First-principles data

Calculations on Ru$_2$B$_3$ (No. 194) with r²SCAN yield an attenuation length at a wavelength of 30.4 nm from time-dependent DFT of 21.4 nm, an attenuation length at a wavelength of 58.4 nm from time-dependent DFT of 5.0 nm, a reflectance at a wavelength of 30.4 nm from time-dependent density functional theory of 1.44 % and a reflectance at a wavelength of 58.4 nm from time-dependent density functional theory of 35.8 %.